Calculated properties

| Formula | Space group | Theory | Result |
|---|---|---|---|
| PTaC2 | R3m | PBE+D3(BJ) | V/N 11.5 Å³ per atom |
| Ni4GeSi | P-6m2 | PET-OMat-S (machine-learned potential) | heat of formation -0.38 eV per atom |